Crystal & Case & Theory & Remark & Result \\
\hline
the reaction MoCp2* → Mo(cyclo[CCHCHCHCH])(Cp)* + H* on Mo(110) & - & r2SCAN+rVV10//rev-vdW-DF2 & the same calculation in rev-vdW-DF2 missed its lab check & reaction barrier measured from the adsorbed reactant 0.86 eV \\
surface reaction Al(CH₃O)(CH₃)₂_ads → Al(CH₃)₂_ads + CH₃O_ads on Al₃Ta(110), Al termination & - & optB88-vdW//rev-vdW-DF2 & the same calculation in rev-vdW-DF2 missed its lab check & reaction barrier measured from the adsorbed reactant 0.78 eV; transition-state energy referenced to the vapour-phase reactant -1.21 eV \\
reaction Ir(C2H4)2(acac)* → Ir(CH3C(O)CC(CH3)O)(C2H4)2* + H* on Ir(211) & acac: acetylacetonate & r2SCAN+rVV10//rev-vdW-DF2 & the same calculation in rev-vdW-DF2 missed its lab check; it probably has a faster way to split & reaction barrier measured from the adsorbed reactant 0.93 eV; transition-state energy referenced to the vapour-phase reactant -2.98 eV \\
elementary step *CH₂CCHC(CH₂)O → *CH₂CCHCCH₂ + *O on the Ni/Si-terminated (010) facet of NiSi in the cell setting with b < a < c & - & rev-vdW-DF2 & this method missed its lab check & reaction barrier measured from the adsorbed reactant 1.00 eV \\
dissociation of CHNH* into HCN* and H* on Si-terminated hexagonal MoSi₂(10-11) & - & optB88-vdW//rev-vdW-DF2 & the same calculation in rev-vdW-DF2 missed its lab check & reaction barrier measured from the adsorbed reactant 1.34 eV \\
reaction Cu(dmap)* → Cu* + dmap* on Al-terminated θ-CuAl2(001) & dmap: 1-dimethylamino-2-propoxide & RPBE//rev-vdW-DF2 & the saddle has no imaginary mode on a rigid slab; the surface itself rearranges & reaction barrier measured from the adsorbed reactant 0.42 eV \\
reaction Ni(CH2CHCH2)(Cp)* → Ni(Cp)* + CH2CHCH2* on Al/Ni-terminated NiAl(110) & - & r2SCAN+rVV10//rev-vdW-DF2 & the same calculation in rev-vdW-DF2 missed its lab check; DFT didn't follow the whole path & reaction barrier measured from the adsorbed reactant 1.18 eV; transition-state energy referenced to the vapour-phase reactant 0.51 eV \\
AlBr₂* → AlBr* + Br* on W(110) & - & rev-vdW-DF2 & this method missed its lab check; a bond is so stretched that an adsorbate may be little more than its pieces; the barrier may be far too high, as the path may not begin at the reactant's lowest pose; the path may not begin at the reactant's pose; the saddle is mainly another motion than the bond's breaking & reaction barrier measured from the adsorbed reactant 0.39 eV \\
the reaction CoCl2* → CoCl* + Cl* on Co/Si-terminated CoSi2(110) & - & rev-vdW-DF2 & this method missed its lab check; it probably has a faster way to split & reaction barrier measured from the adsorbed reactant 0.24 eV; transition-state energy referenced to the vapour-phase reactant -3.27 eV \\
the reaction SiCl2I* → SiCl2* + I* on Si-terminated TaSi2(10-12) & - & RPBE//rev-vdW-DF2 & - & reaction barrier measured from the adsorbed reactant 0.11 eV \\
CH₂C* → CHC* + H* on Al/Ir-terminated IrAl(110) & - & rev-vdW-DF2 & this method missed its lab check & reaction barrier measured from the adsorbed reactant 1.06 eV \\
elementary step cyclo[CCH₂CH₂CH(O)CHCH₂CH₂CH]* → cyclo[CCH(O)CH₂CH₂CCHCH₂CH₂]* + H* on the Rh(111) surface & - & r2SCAN+rVV10//rev-vdW-DF2 & the same calculation in rev-vdW-DF2 missed its lab check; the slab's lower magnetic state isn't used & reaction barrier measured from the adsorbed reactant 0.16 eV \\
CH₃CHCH* → CH₂CHCH* + H* on Hf/N-terminated HfN(100) & - & r2SCAN+rVV10//rev-vdW-DF2 & the same calculation in rev-vdW-DF2 missed its lab check; the program warned about an electronic state & reaction barrier measured from the adsorbed reactant 1.07 eV \\
reaction SiH2I2* → SiH2I* + I* on Si-terminated ZrSi2(021) (axes c < a < b) & - & RPBE//rev-vdW-DF2 & the reactant is unbound in this method, so this means little; the top lies below the separated reactants or products & reaction barrier measured from the adsorbed reactant -0.12 eV \\
surface reaction Ti(CH₃)Cl_ads → TiCl_ads + CH₃_ads on Al₃Ti(110), Al termination & - & rev-vdW-DF2 & this method missed its lab check & reaction barrier measured from the adsorbed reactant 0.89 eV \\
loss of one H atom from adsorbed CH₂NH₂ to the surface, forming CHNH₂* and H*, on Si-terminated NiSi₂(111) & - & RPBE//rev-vdW-DF2 & - & reaction barrier measured from the adsorbed reactant 1.36 eV \\
RuCl* + * → Ru* + Cl* on Ru(0001), with * a surface site & - & r2SCAN+rVV10//rev-vdW-DF2 & the same calculation in rev-vdW-DF2 missed its lab check & reaction barrier measured from the adsorbed reactant 0.39 eV \\
decomposition of adsorbed CHNH to adsorbed CH and adsorbed NH on the Cu(111) surface & - & optB88-vdW//rev-vdW-DF2 & the same calculation in rev-vdW-DF2 missed its lab check & reaction barrier measured from the adsorbed reactant 1.56 eV \\
the reaction AlH(CH3)F* → Al(CH3)F* + H* on Al/Rh-terminated RhAl(110) & - & RPBE//rev-vdW-DF2 & - & reaction barrier measured from the adsorbed reactant 0.05 eV; transition-state energy referenced to the vapour-phase reactant -2.00 eV \\
splitting of surface-bound Si₂H₆ into 2 surface-bound SiH₃ fragments on the ruthenium/silicon-terminated (110) face of CsCl-type RuSi & - & optB88-vdW//rev-vdW-DF2 & the same calculation in rev-vdW-DF2 missed its lab check; an adsorbate has partly split; it probably has a faster way to split & reaction barrier measured from the adsorbed reactant 0.85 eV \\
decomposition SiClF₃* → SiClF₂* + F* over MnP-structured RhSi (011), Si termination, axes b < a < c & - & rev-vdW-DF2 & this method missed its lab check & reaction barrier measured from the adsorbed reactant 0.73 eV; transition-state energy referenced to the vapour-phase reactant 0.42 eV \\
the reaction Sc(N(CH3)2)3* → Sc(N(CH3)2)2* + N(CH3)2* on Al/Sc-terminated Al3Sc(111) & - & RPBE//rev-vdW-DF2 & - & reaction barrier measured from the adsorbed reactant 0.48 eV; transition-state energy referenced to the vapour-phase reactant -0.27 eV \\
decomposition of adsorbed CHCHO to adsorbed HCO and adsorbed CH on the Pt(111) surface & - & r2SCAN+rVV10//rev-vdW-DF2 & the same calculation in rev-vdW-DF2 missed its lab check & reaction barrier measured from the adsorbed reactant 0.78 eV \\
surface reaction TiCl₄(a) → TiCl₃(a) + Cl(a) on the Si termination of TiSi(210) (unit cell axes b < c < a) & - & rev-vdW-DF2 & this method missed its lab check & reaction barrier measured from the adsorbed reactant 0.29 eV; transition-state energy referenced to the vapour-phase reactant -2.12 eV \\
decomposition of adsorbed CH₂OH to adsorbed CH₂ and adsorbed OH on the Ni(111) surface & - & optB88-vdW//rev-vdW-DF2 & the same calculation in rev-vdW-DF2 missed its lab check & reaction barrier measured from the adsorbed reactant 0.63 eV \\